When gaseous ScCl3(PH3)⁻ (doublet, anion of: trichloro(phosphine)scandium) is calculated with ωB97X-D3(BJ), the largest Cl-Sc-P angle is 138 degrees.